PBE0-D3(BJ) predicts that the gas-phase reaction MgCpF → MgCp + F has an interatomic distance from magnesium to the fluorine atom of the leaving ligand in the reactant of 1.758 Å, a total WMBO to the leaving ligand of 0.26, a relaxed force constant of the bond that breaks of 320 N/m, a Bader charge of the leaving ligand in the reactant of -0.90 e and a ΔE_elec for dissociation into unrelaxed fragments of 574 kJ mol⁻¹.